Calculated properties

crystal; symmetry; system; functional; result
WC-type MoN; P-6m2; +2.25% shear strain between [1-100] and [11-20]; PET-MAD-S 1.6 (machine-learned potential); lowest optical phonon at the zone centre (negative if imaginary) 307.5 cm⁻¹
RbCrS2; R3m; -2% biaxial strain in the (10-10) plane; HSE06; lowest optical phonon at the zone centre (negative if imaginary) 90.12 cm⁻¹
Al3Rh2Ru; P4/mmm; -; HSE06; lowest optical phonon at the zone centre (negative if imaginary) 121.6 cm⁻¹
B2CrV; Amm2; external pressure of 2.5 GPa; HSE12s; lowest optical phonon at the zone centre (negative if imaginary) 291.4 cm⁻¹
La3H3I2ClBr3; Cm; -; r2SCAN+D3(BJ); lowest optical phonon at the zone centre (negative if imaginary) 60.97 cm⁻¹
CdSe3TeZn3; Pmm2; +2.4% [010] uniaxial strain; Stillinger-Weber (force field); lowest optical phonon at the zone centre (negative if imaginary) 61.64 cm⁻¹
CCoN2; P63/mmc; -; r²SCAN; lowest optical phonon at the zone centre (negative if imaginary) 75.58 cm⁻¹
CaPb2MoO6; C2/m; -; PBEsol; "lowest optical phonon at the zone centre (negative if imaginary) -26.41 cm⁻¹; mean electronic relative permittivity 7.210; long-wavelength refractive index (mean over directions) 2.685"
NiSi2; Pnnm; -; HSE06; lowest optical phonon at the zone centre (negative if imaginary) 55.45 cm⁻¹
O4Ru; C2/c; -; rVV10; lowest optical phonon at the zone centre (negative if imaginary) 48.84 cm⁻¹
AuIn; Pnma; -; r²SCAN; lowest optical phonon at the zone centre (negative if imaginary) 42.49 cm⁻¹
ordered Nb0.25Ta0.75; Immm; external pressure of 8 GPa; HSE06; lowest optical phonon at the zone centre (negative if imaginary) 103.5 cm⁻¹
Ni5Pd; Cmmm; -; PBEsol; lowest optical phonon at the zone centre (negative if imaginary) 158.5 cm⁻¹
AuMg3Pt2; P4/mmm; -; r²SCAN; lowest optical phonon at the zone centre (negative if imaginary) 60.50 cm⁻¹
Cl3Sn; R-3; -; optB88-vdW; lowest optical phonon at the zone centre (negative if imaginary) 32.62 cm⁻¹
Cd2Al; Cmmm; -; HISS; lowest optical phonon at the zone centre (negative if imaginary) 52.25 cm⁻¹